{"compound": "gas-phase bond cleavage of the CCl cation yielding C + Cl⁺", "method": "ωB97M-V//ωB97X-D3(BJ)", "remark": "not checked against measurements", "dissociation energy at 0 K [eV]": 8.38}
{"compound": "Sc–Sb pair (neutral atoms, isolated)", "system": "lowest electronic state found, positive if the Sb end is positive", "method": "scalar-relativistic r2SCAN", "electric dipole moment μ(r = 1.2 Å) [D]": -5.14, "electric dipole moment μ(r = 1.3 Å) [D]": -2.38, "electric dipole moment μ(r = 1.4 Å) [D]": -2.40, "electric dipole moment μ(r = 1.5 Å) [D]": -2.19, "electric dipole moment μ(r = 1.6 Å) [D]": -0.83, "electric dipole moment μ(r = 1.8 Å) [D]": -2.75}
{"compound": "SiClBr2 + Cl⁺ + 2e⁻ channel in the electron ionization of gas-phase SiCl2Br2", "method": "r2SCAN-D4//ωB97X-D3(BJ)", "remark": "not checked against measurements", "minimum energy thermochemically required for the reaction at 0 K [eV]": 17.44}
{"compound": "clean W(110) surface", "system": "reaction Ru(tmm)(CO)3 → Ru(CO)3* + tmm* (Ru(tmm)(CO)3 = tricarbonyl(trimethylenemethane)ruthenium), 1.13 nm² cell", "method": "RPBE//r2SCAN+rVV10", "remark": "not checked against measurements", "reaction energy from the separated reactants to the adsorbed products, with the surface annealed [eV]": -2.88}
{"compound": "gaseous IrCl(OH)", "system": "name: chloro(hydroxo)iridium", "method": "ωB97M-V//ωB97X-D3(BJ)", "remark": "the doublet is spin-contaminated, so the true gap may differ much", "electronic energy of the doublet relative to the quartet [eV]": 0.34}
{"compound": "Si", "system": "Ta interstitial (Ta_i), with the pure elements as reservoirs", "method": "rev-vdW-DF2 with HSE06 band edges", "remark": "a lower state may be missing; not checked against measurements", "defect formation enthalpy with the Fermi energy at midgap [eV]": 2.94, "most stable charge state with the Fermi level at midgap [e]": 0.00}
{"compound": "gaseous Ru(CO)3(PMe3)", "system": "name: tricarbonyl(trimethylphosphine)ruthenium", "method": "ωB97M-V//ωB97X-D3(BJ)", "Ru 4d weight in the excess-electron MO of the relaxed anion [%]": 31, "C 2p weight in the excess-electron MO of the relaxed anion [%]": 28, "O 2p weight in the excess-electron MO of the relaxed anion [%]": 12, "Ru 5s weight in the excess-electron MO of the relaxed anion [%]": 8, "P 3p weight in the excess-electron MO of the relaxed anion [%]": 8, "P 3s weight in the excess-electron MO of the relaxed anion [%]": 4}
{"compound": "amorphous HfO2 substrate (OH coverage 6.7 nm⁻²) bearing the MoF5* and F* fragments of MoF6 in a relaxed configuration where Mo has pulled one O off the surface", "system": "reaction MoOF5* + H2 → MoHOF4* + HF, 1.19 nm² cell, gas at 10 Pa", "method": "transition-state theory on optB88-vdW//r2SCAN+rVV10", "remark": "not checked against measurements; a higher saddle may lie on the way; an unconfirmed saddle; one patch of a glass that a learned potential made; the precursor's own reaction is doubtful; with estimated vibrations", "Arrhenius activation energy of the reaction from the adsorbed state at 250 °C [eV]": 1.42, "log k (base 10, k in s⁻¹) for the surface reaction from the adsorbed state at 250 °C": -1.8, "log10 of the backward rate constant (s⁻¹) at 250 °C": 10.6, "base-10 logarithm of the reactive sticking coefficient, 250 °C": -15.3}